DFT results

compound; space group; system; functional; remark; result
surface reaction CH3OH(ads) → CH2OH(ads) + H(ads) on Cp-covered Rh(111) (1.9 Cp nm⁻²); -; 1.57 nm² cell; optB88-vdW//rev-vdW-DF2; the same calculation in rev-vdW-DF2 missed its lab check on clean surfaces' barriers; "forward activation barrier from the adsorbed reactant 0.77 eV; reverse activation barrier from the separately adsorbed products 0.76 eV"
Si-N bond breaking in silicon oxynitride (modeled by the cluster Si(OSiH3)(NH2)2-NHSiH3) by H2O with assistance from NH3 in aqueous solution; -; 3 further explicit waters, etchant at 1 mol/L, associative path; PBE0-D3(BJ)/SMD//B3LYP-D4; this method missed its lab check; "ΔG of adduct intermediate IM4 with respect to the separate reactants at 25 °C 37.8 kJ/mol; relative Gibbs energy of intermediate 5 (adduct, 25 °C, separated reactants = 0) 17.4 kJ/mol; Gibbs free energy of TS6 (Si-N bond cleavage) relative to the separated reactants at 25 °C 25.5 kJ/mol; relative Gibbs energy of the post-reaction complex (25 °C, separated reactants as zero) -31.3 kJ/mol"
non-crystalline Ga-Zn oxide of metal composition Ga:Zn = 2:1; -; "O atom (bonded to 2 Ga and 2 Zn; 2.41 Å from the defect) at an O vacancy holding two H (charge 0; as two H on metals; the missing O was bonded to 2 Ga and 2 Zn; nearest metals Ga at 2.2 Å, Ga at 2.4 Å, Zn at 2.5 Å, Zn at 2.6 Å and Ga at 3.6 Å)"; r²SCAN; "such values missed their lab check; a learned potential made the glass"; "¹⁷O NMR quadrupolar coupling parameter C_Q 1.91 MHz; η (EFG) 0.78"
amorphous oxide with a metal composition of In:Ga:Zn = 1:1:4; -; "Zn atom (bonded to 4 O; 2.68 Å from the defect) at an O vacancy with one H 3.6 Å away (charge -1; as H on metal; the missing O was bonded to 2 In and 2 Zn; the metals nearest to the vacant site are In at 1.8 Å, In at 2.1 Å, Zn at 2.3 Å, Zn at 2.4 Å and In at 3.5 Å)"; r²SCAN; "such values missed their lab check; a learned potential made the glass; it may ionize in a larger cell; metals trap two of the electrons, and in HSE06 such forms are almost never as stable as charge +1; the sign means little, as η is near 1"; "C_Q (e²qQ/h) of ⁶⁷Zn -20.1 MHz; η (EFG) 0.97"
pristine W(110) slab; -; "band of the bend of CH bonded to two C and W (the 6th highest in wavenumber of 7 such; one mode per cell) at the reacting site after the step aniline → NHPh* + H* (aniline dissociates at a bond to H), 1.1 nm² cell"; r2SCAN+rVV10; the product may have lower forms; share of the assigned vibration in the band 60 %
α-quartz GeO2; P3_121, No. 152; substitutional Mg impurity at the Ge site (MgGe), net spin 1 μB at charge -1 and 0 μB at charge -2; HSE06; such barriers missed their lab check, and real ones can be far lower; "height of the crossing point above the initial-state minimum in the configuration coordinate diagram, electron capture at q = -1 0.41 eV; electron capture barrier from Marcus theory (initial charge state -1) 0.70 eV"
bare zinc-blende ZnS(110); -; O atom (bonded to C, and to Zn of the surface) of intact adsorbed acetic acid, coverage 0.82 per nm²; r2SCAN ΔSCF on r2SCAN+rVV10 geometries; its lab check passed, but had no case like this; EB(O 1s) (adsorbate-free surface E_vac = 0, calibrated to one experimental line) 538.08 eV
RhSi; Pnma, No. 62; vacancy-mediated Pd diffusion, on Si's site, paired with a vacancy of Si, axes b < a < c; r²SCAN; this method missed its lab check; diffusion activation energy at constant vacancy concentration 0.20 eV
wurtzite AlN; -; substitutional Co impurity at the Al site (CoAl), net spin 5 μB at charge +1 and 4 μB at charge 0; DD-r2SCAN; such values missed their lab check; "lattice relaxation energy in charge state +1, starting from the relaxed structure of charge state 0 0.55 eV; Huang–Rhys factor for lattice relaxation after the charge-state change 0 → +1, evaluated in charge state +1 6.3; ħΩ (charge +1, +1/0 configuration coordinate) 77 meV; lattice relaxation energy in charge state 0, starting from the relaxed structure of charge state +1 0.57 eV; Huang–Rhys factor for lattice relaxation after the charge-state change +1 → 0, evaluated in charge state 0 6.5; ħΩ (charge 0, +1/0 configuration coordinate) 80 meV"
m-ZrO2; -; substitutional Al impurity at the Zr site complexed with a substitutional F impurity at the O site (AlZr–FO), charge +1, spin 1/2, on the O site with 3 Zr at a mean 2.09 Å, about C1 symmetry, nucleus: O with 3 Zr at 2.05 to 2.17 Å, 2.74 Å from the atom with the most spin; HSE06; a lower, rearranged state exists; "¹⁷O isotropic hyperfine coupling constant -6.92 MHz; ¹⁷O dipolar hyperfine coupling T (A∥ = a_iso + 2T) -8.06 MHz; ¹⁷O quadrupole coupling constant -0.53 MHz; quadrupole asymmetry parameter 0.82; spin density integrated over the atom's Voronoi cell 0.046 electrons; PAW-sphere s spin population of the atom 0.001 electrons"
alpha-Al2O3; R-3c; C on Al's site next to Ga on Al's site, charge +3, C1 symmetry, local vibrational mode: the highest of 3; HSE06 at r2SCAN's lattice; its lab check passed, but had no case like this; harmonic vibrational frequency 1461 cm^-1
cleavage of the Si–Ge bond by HF in water for the Si(GeH3)(OH)F-GeH3 cluster model of SiGe; -; 3 further explicit waters, etchant at 1 mol/L, associative path; ωB97M-V/SMD//B3LYP-D4; "this method missed its lab check; the change with temperature is unreliable; ωB97M-V's barriers for Ge and SiGe are far above those from measured etch rates"; "overall free-energy barrier ΔG‡ (80 °C, largest climb from the reactants or any earlier minimum) 66.2 kJ/mol; log₁₀(k_TST/s⁻¹) per bond (80 °C, [etchant] = 1 M) 3.1"
surface reaction (CH3)2NNH2(ads) → N(CH3)2(ads) + NH2(ads) on CH2CHCH2-covered Ir(111) (2.9 CH2CHCH2 per nm²); -; 1.03 nm² cell; harmonic transition-state theory on rev-vdW-DF2; "this method missed its lab check on clean surfaces' barriers; the layer rearranges into a higher form than its reference, and a lower one may exist; any barrier to entering the layer is left out; may be too fast, as any rise to the separated fragments isn't counted"; log10 of the reactive uptake coefficient at 300 °C, excluding site blocking by the layer 0.0
monoclinic HfO2; P21/c; interstitial Ag, charge 0, spin 1/2, about C1 symmetry, nucleus: O with 4 Hf at 2.11 to 2.32 Å, 2.9 Å from the atom with the most spin; HSE06; this charge is never the stable one; spin-up minus spin-down p occupation in the atom's PAW sphere 0.030 electrons
CH3C(C)CH* → CH2C(C)CH* + H*, Al/Cu-terminated θ-CuAl2(101); -; -; r2SCAN+rVV10//rev-vdW-DF2; the same calculation in rev-vdW-DF2 missed its lab check; forward activation barrier from the adsorbed reactant 1.44 eV
non-crystalline Ga-Zn oxide of metal composition Ga:Zn = 1:5; -; Zn atom (bonded to 4 O at 1.95 to 2.16 Å), defect-free, quenched sample 5; HSE06 on r2SCAN geometries; "such values missed their lab check; a learned potential made the glass"; C_Q (e²qQ/h) of ⁶⁷Zn 27.7 MHz
a-InGaZnO4; -; "O atom (neighbours Ga at 2.01 Å (which has 5 O), Ga at 2.02 Å (6 O), In at 2.15 Å (6 O), Zn at 2.18 Å (4 O); 2.83 Å from the defect) at an O vacancy holding one H (charge 0; as H on metal; the missing O was bonded to 1 In, 1 Ga and 1 Zn; nearest metals Ga at 1.9 Å, Zn at 1.9 Å, In at 2.5 Å, Ga at 2.6 Å and In at 2.9 Å)"; r²SCAN; "not checked against measurements; a learned potential made the glass; it may ionize in a larger cell; this form is never the stable one in HSE06"; "Fermi contact coupling A_iso of ¹⁷O -61.4 MHz; ¹⁷O hyperfine coupling Axx (smallest-magnitude principal value) -51.3 MHz; intermediate-magnitude ¹⁷O A-tensor principal component -51.3 MHz; largest-magnitude principal value of the ¹⁷O hyperfine tensor -81.6 MHz"
hydrogen-terminated germanium (110) with one Ge-H bond per top-layer atom; -; etch step (*Ge)(*GeH)2GeF + HF(g) + H2O(g) → (*GeH)2GeF2 + *GeH + H2O(g) (HF breaking the Ge-Ge back bond, with H2O as the proton's relay), 1.36 nm² cell; transition-state theory on HSE06-D3(BJ)//r2SCAN+rVV10 with a ωB97M-V cluster correction; "r2SCAN+rVV10 missed its lab check on barriers; a higher saddle may lie on the way; a lower path may exist"; "log₁₀[k(25 °C)/s⁻¹] for reaction from the adsorbed complex -20.8; log₁₀[k(250 °C)/s⁻¹] for reaction from the adsorbed complex -7.1; log₁₀[k(600 °C)/s⁻¹] for reaction from the adsorbed complex 0.1"
ferroelectric LiTaO3; R3c, No. 161; Fe interstitial (Fe_i); DD-RSH-CAM; "a lower state may be missing; less sure for a partly filled d or f shell; the guest may have taken a host atom's site; this method missed its lab check"; "charge-state transition level (3+/5+) referenced to the VBM 1.04 eV; charge-state transition level (3+/5+) under the CBM 5.51 eV; charge-state transition level (2+/3+) referenced to the VBM 4.24 eV; charge-state transition level (2+/3+) under the CBM 2.30 eV; charge-state transition level (+/2+) referenced to the VBM 5.96 eV; charge-state transition level (+/2+) under the CBM 0.58 eV"
tetragonal SnO; -; substitutional F impurity at the O site complexed with the H interstitial (F_O–H_i), charge +2, C1 symmetry; RPBE at r2SCAN's lattice; -; "H–O bond length at the defect (72-site supercell, single k-point) 0.991 Å; minimum F-Sn bond distance at the defect in the 72-site cell with one k-point 2.288 Å"
N vacancy close to the SiO2/GaN interface for the two polar orientations of GaN; -; 3.9 Å into the GaN from interface 1, the Ga face, (0001), of GaN against SiO2, total charge +1, reaction: the N vacancy + H2 → 2 H on its cations; HISS; "one path at one site in one model; the H2 is bound to the site; not checked against measurements"; forward energy barrier 0.13 eV
amorphous oxide with a metal composition of In:Ga:Zn = 2:1:3; -; O atom (bonded to 2 In, 1 Ga and 1 Zn at 1.92 to 2.33 Å), defect-free, quenched sample 7; r²SCAN; "such values missed their lab check; a learned potential made the glass"; "¹⁷O NMR quadrupolar coupling parameter C_Q 3.17 MHz; η (EFG) 0.77"
diamond cubic Si; Fd-3m; Ga on Si's site next to interstitial Co, charge 0, spin 1, about C3v symmetry, nucleus: Ga with 4 Si at 2.35 to 2.45 Å and 1 Co at 2.43 Å, part of the defect, 2.43 Å from the atom with the most spin; r2SCAN on HSE06 geometries; -; spin density integrated over the atom's Voronoi cell 0.072 electrons
Ti(NH3)(OH)(H2O)4²⁺ (aq); -; octahedral, doublet; B3LYP-D4/C-PCM with 12 explicit outer waters; -; "mean length of the Ti–ammine bonds 2.216 Å; d_avg(Ti–OH) 1.854 Å; ⟨r(Ti–OH2)⟩ 2.138 Å; nHB donated to outer-shell waters 10; total number of HBs accepted from the outer solvating waters 2"
amorphous In-Ga-Zn oxide (In:Ga:Zn = 1:1:2); -; "O atom (neighbours Ga at 1.93 Å (which has 4 O), Zn at 1.97 Å (3 O), Zn at 1.99 Å (4 O), Zn at 2.05 Å (4 O); 2.57 Å from the defect) at an O vacancy holding one H (charge +1; as H on metal; the missing O was bonded to 2 In and 2 Zn; nearest metals Zn at 1.7 Å, In at 2.2 Å, In at 2.5 Å, Zn at 2.7 Å and Ga at 3.2 Å)"; LAK ΔSCF on r2SCAN geometries; "not checked against measurements; a learned potential made the glass; without the cell's charged background, about 0.2 eV higher per unit of positive charge"; O 1s core-level binding energy shift relative to the O average in the defect-free film 0.97 eV
surface reaction CH3CH2I_ads → CH3CHI_ads + H_ads on Ru(0001) with 4.9 × 10¹⁴ cm⁻² of preadsorbed I; -; 1.02 nm² cell; r2SCAN+rVV10//rev-vdW-DF2; the same calculation in rev-vdW-DF2 missed its lab check on clean surfaces' barriers; "forward activation barrier from the adsorbed reactant 1.02 eV; reverse activation barrier from the separately adsorbed products 0.67 eV"
loss of one I atom from adsorbed Hf(NH2)I3 to the Hf/N-terminated HfN(100) surface, leaving Hf(NH2)I2* and I*; -; -; harmonic transition-state theory on rev-vdW-DF2; this method missed its lab check on barriers; "base-10 logarithm of the forward reaction rate constant in s⁻¹ at 200 °C 5.7; base-10 logarithm of the forward reaction rate constant in s⁻¹ at 300 °C 6.9; base-10 logarithm of the forward reaction rate constant in s⁻¹ at 400 °C 7.8; log10(k_rev/s⁻¹) at 300 °C, per site at unit coverages 11.4"
crystalline germanium (Fd-3m) with 3.4×10²⁰ cm⁻³ of zinc impurities occupying 0.781% of the lattice sites; -; periodic array of neutral dopants, at the undoped r2SCAN lattice, no spin-orbit coupling, conduction band edge taken at L; r²SCAN; not checked against measurements; "shift of the lowest VBM sublevel (doped − undoped) -0.495 eV; spectral weight (SW) of the lowest of the levels split from the top of the valence band 10 %; doping-induced shift of the second-lowest VBM-derived level 0.127 eV; Bloch spectral weight of the second level of the split VBM in order of increasing energy 89 %"
clean InAs(110); -; "C atom (in CH3O; bonded to 3 H and O) of the adsorbed product of the step MeOH → OMe* + H* (MeOH dissociates at a bond to H), coverage 0.64 per nm²"; r2SCAN ΔSCF on r2SCAN+rVV10 geometries; "not checked against measurements; the product may have lower forms"; "C 1s core-level shift (CLS) with respect to carbon bonded to 3 H and one O in the free methanol molecule -2.50 eV; initial-state part of the C 1s shift (relative to C bonded to 3 H and O in gaseous MeOH) -0.48 eV; final-state (screening) part of the C 1s shift (relative to C bonded to 3 H and O in gaseous MeOH) -2.02 eV"
wurtzite GaN; -; substitutional Li impurity at the Ga site complexed with a substitutional Zn impurity at the Ga site (LiGa–ZnGa), net spin 1 μB at charge 0 and 2 μB at charge -1, in a metastable form at charge -1; r²SCAN; "the spin is unsure; from an extrapolated curve; such values missed their lab check"; "lattice relaxation energy in charge state -1, starting from the relaxed structure of charge state 0 0.93 eV; Huang–Rhys factor for lattice relaxation after the charge-state change 0 → -1, evaluated in charge state -1 31"
bare (101) surface of anatase TiO2; -; "C atom (bonded to 3 H and Al; one of 2 alike) of intact adsorbed AlMe2(OiPr), coverage 0.86 per nm²"; HSE06 ΔSCF on r2SCAN+rVV10 geometries; its lab check passed, but had no case like this; EB(C 1s) (adsorbate-free surface E_vac = 0, calibrated to one experimental line) 288.49 eV
α-phase AlF3(11-20); -; ligand transfer F* + SiCl4 → Cl* + SiFCl3, which hands Cl to a top Al atom (originally bonded to 5 F), 1.39 nm² cell; r2SCAN+rVV10; not checked against measurements; "ΔE_ads before reaction (negative if bound) -0.78 eV; ΔE (separated reactants → separated products) -0.27 eV; energy change from the separated reactants to the products as adsorbed, desorption not included -0.87 eV; desorption energy of the product molecule 0.60 eV"